Calculated properties

O8 S2 Te1 in No. 12 was studied in r2SCAN+rVV10 shifted to the HSE06 gap, where its refractive index at long wavelengths equals 1.96, its electronic permittivity equals 3.84, its refractive index at 589 nm equals 2.03, its birefringence at long wavelengths equals 0.367, its birefringence at 589 nm equals 0.405 and its Abbe number equals 16.

Within r2SCAN+rVV10, Ag3 Se2 Te1 in No. 12 is found to have a mean interband ε2 from 800 to 2500 nm of 15.

Within r2SCAN+rVV10, C$_4$H$_6$N$_4$O in No. 14 is found to have an elastic constant (C44) of 9.2 GPa, an elastic constant (C55) of 11.2 GPa, an elastic constant (C66) of 13.3 GPa, an elastic constant (C15) of 3.6 GPa, an elastic constant (C25) of -1.3 GPa and an elastic constant (C35) of 11.6 GPa.

Within r2SCAN+rVV10, Pa1 Po2 in No. 71 is found to have a nearest neighbours (Pa–Po) of 3.20 Å and a nearest neighbours (Po–Po) of 3.22 Å.

Within DFT-r2SCAN, the Fe-Pd-In compound FePd$_8$In$_2$ in No. 71 is found to have a resistivity times mean free path along worst axis of 18.3 ×10⁻¹⁶ Ω m².

the Nb-W-Rh compound NbWRh$_6$ in No. 187 was studied in DFT-r2SCAN, where its unscreened plasma energy of free electrons equals 4.86 eV, its least unscreened plasma energy over polarisations equals 4.75 eV, its lowest plasmon equals 10.27 eV, its sunlight absorbed by an opaque piece equals 37 %, its daylight through a 10 nm film equals 8 % and its width of hyperbolic range equals 0.00 eV.

K$_3$Li$_2$PbF$_9$ (potassium lithium lead fluoride) in No. 164 was studied in DFT-r2SCAN, where its r2SCAN gap without the coupling equals 2.52 eV.

YRhSi$_2$ (yttrium rhodium silicide) in No. 63 was studied in DFT-r2SCAN, where its energy of formation equals -0.99 eV/atom.

Within r2SCAN+rVV10, C$_7$H$_9$Br$_4$NTi in No. 41 is found to have an energy above hull of 111 meV/atom, a cohesive energy of 4.51 eV/atom and a density of 2.53 g/cm³.

Within r2SCAN+U shifted to the HSE06 gap, Ca1 Cr1 O5 P1 in No. 15 is found to have an onset of direct absorption at 1 per μm of 3.89 eV, a calculated onset above band gap of 0.05 eV, an onset of direct absorption at 10 per μm of 5.61 eV, a direct absorption at 589 nm of 0.00 per μm and an efficiency of an ideal solar cell 0.5 μm thick by direct absorption of 0.1 %.

Within DFT-r2SCAN, the Sr-Ga-Al-Sn compound Sr$_3$GaAlSn$_2$ in No. 44 is found to have a reflectance (450 nm) of 48 %, a reflectance (550 nm) of 46 %, a reflectance (633 nm) of 43 % and a reflectance (650 nm) of 43 %.

Within r2SCAN+U, B1 Cu2 Fe1 O5 in No. 1 is found to have an energy above hull of 30 meV/atom and a density of 5.11 g/cm³.

the La-Ga-Al compound La$_3$Ga$_2$Al$_4$ in No. 12 was studied in DFT-r2SCAN, where its permittivity at 633 nm (ε1) equals 4.3 and its permittivity at 633 nm (ε2) equals 16.

Within DFT-r2SCAN, Sr$_4$CaGe$_3$ (strontium calcium germanide) in No. 140 is found to have an electrons per atom (filled shells, Ge 4s) of 1.7, a band centre from the Fermi level (filled shells, Ge 4s) of -7.27 eV, an electrons per atom (filled shells, Ge 4p) of 4.1 and a band centre from the Fermi level (filled shells, Ge 4p) of -1.04 eV.

Within DFT-r2SCAN, Hf$_2$PdSi$_2$ (hafnium palladium silicide) in No. 127 is found to have an absorption of a small sphere in water (400 to 700 nm) of 13 μm²/μm³ and an absorption of a small sphere in water (700 to 1350 nm) of 4.2 μm²/μm³.

CrFe$_2$SnC (chromium iron tin carbide) in No. 12 was studied in DFT-r2SCAN, where its mean Bader basin volume (Cr) equals 10.6 Å³, its mean Bader basin volume (Fe) equals 11.3 Å³, its mean Bader basin volume (Sn) equals 20.4 Å³ and its mean Bader basin volume (C) equals 10.1 Å³.